LaCoGe2 (space group Cmcm), (001) surface, 12.6 Å film by LDA (remark: doubtful: it includes the strain energy of another functional's geometry) -> E_surf 1.43 J m⁻²
(100)-oriented Mo1 Ta8 surface (space group I4/mmm, #139), 14.7 Å film by SG4 (remark: doubtful: it includes the strain energy of another functional's geometry) -> E_surf 2.83 J m⁻²
HfTa4C5 (space group I4/m), (100) surface, 10.6 Å film by r²SCAN -> E_surf 2.43 J m⁻²
AuSnAs (space group C2), (100) surface, 6.7 Å film by HISS (remark: doubtful: it includes the strain energy of another functional's geometry) -> E_surf 0.45 J m⁻²
(001)-oriented Cs2 H2 Pd1 surface (space group Pnnm, #58), 8.1 Å film by PET-OMat-S+D3(BJ) (machine-learned potential) -> E_surf 0.25 J m⁻²
(100)-oriented Ge1 Hf1 Mo1 surface (space group Pnma, #62), 7.0 Å film by SevenNet-0 (machine-learned potential) -> E_surf 2.32 J m⁻²
MgCdZnSe3 (space group P3m1), (11-20) surface, 8.3 Å film by LDA (remark: doubtful: it includes the strain energy of another functional's geometry) -> E_surf 0.46 J m⁻²
(0001)-oriented Fe1 Ni3 surface (space group P6_3/mmc, #194), 6.0 Å film by r²SCAN -> E_surf 2.19 J m⁻²